First-principles data

Formula; System; Theory; Remark; Arrhenius activation energy of molecular desorption (250 °C) [eV]; Log10 of the prefactor of molecular desorption in s⁻¹ (250 °C); Log10 of the rate constant of molecular desorption in s⁻¹ (150 °C); Log10 of the rate constant of molecular desorption in s⁻¹ (250 °C); Log10 of the rate constant of molecular desorption in s⁻¹ (350 °C); Log10 of the rate constant of molecular desorption in s⁻¹ (450 °C)
wurtzite CoO(0001) with 5.7 bridging OH per nm² (a model of cobalt's native oxide); acetylacetone (enol) adsorbed, 1.40 nm² cell; transition-state theory on r²SCAN+rVV10; not checked against measurements; 0.77; 17.6; 8.4; 10.2; 11.3; 12.2